DFT results

r2SCAN gives NbRh<sub>2</sub> (space group Cmcm) (on the lattice of WRh2) a lowest zone-center optical phonon frequency (negative if imaginary) of 99.32 1/cm.
r2SCAN predicts that Cu3Ga2Al (space group P4/mmm) (on the lattice of Ni3Ga2Al) has a mean NN distance of 2.483 Å and a mean distance d<sub>avg</sub> of the 8 nearest atoms from the Cu site of 2.488 Å.
r2SCAN+D3(BJ) predicts that Nb<sub>2</sub>O<sub>2</sub>IBr<sub>3</sub> (space group P1) (+3% uniaxial strain along [010], other dimensions held) (remark: without LO-TO splitting) has a top zone-centre optical mode of 488 1/cm.
r2SCAN predicts that CsKZrF<sub>6</sub> (space group P312) (-4.5% biaxial strain in the (10-10) plane) has an atomic volume of 22.0 Å³/atom.
r2SCAN gives Hf<sub>2</sub>ZrAl (space group P4/mmm) an electrical resistivity at 300 K of 38.2 μΩ-cm.
PBEsol gives B<sub>2</sub>NAs (space group P-4m2) (-1.6% uniaxial strain along [001]) an atomic volume of 9.4 Å³/atom.
mBJ gives AgZnAsO<sub>4</sub> (space group I-4) (remark: doubtful) an orientationally averaged effective hole mass (harmonic average) of 3.229 mₑ.
B3PW91 gives CaV<sub>2</sub>O<sub>6</sub> (space group C2/m) a theoretical electronic band gap of 4.69 eV.
PET-OMat-S (machine-learned potential) gives Ni<sub>5</sub>PtCo<sub>2</sub> (space group I4/mmm) an incompressibility of 190 GPa.
r2SCAN predicts that HfSn2O6 (space group P-31m) (+2.4% uniaxial strain along [0001], other dimensions held) has a lowest zone-center optical phonon frequency (negative if imaginary) of 108.3 1/cm, a relative permittivity ε<sub>r</sub> (electronic contribution, averaged over directions) of 4.235 and an orientationally averaged refractive index in the long-wavelength limit of 2.058.
r2SCAN gives PbMg4S3Se2 (space group C2/m) an orientationally averaged effective hole mass (harmonic average) of 0.462 mₑ.
r2SCAN predicts that chalcopyrite CuAlSe<sub>2</sub> (space group I-42d) (-2% biaxial strain in the (100) plane) (remark: without LO-TO splitting) has a top zone-centre optical mode of 370 1/cm.
LDA predicts that TiIrCoAl (space group F-43m) (remark: doubtful: the smearing may have much effect on the result) has a net spin moment of 0.17 μ_B/atom.
PBEsol predicts that GdRu2 (space group Fd-3m) (on the lattice of GdFe2) has a mean NN distance of 2.664 Å and a mean distance d<sub>avg</sub> of the 6 nearest atoms from the Ru site of 2.519 Å.
HSE06 gives In<sub>3</sub>GaP<sub>3</sub>Sb (space group R3m) (+1.5% uniaxial strain along [1-100]) an atomic volume of 26.6 Å³/atom.
PBEsol gives CsLi<sub>2</sub>BiBr<sub>6</sub> (space group R-3) an electron band mass of 0.70 mₑ.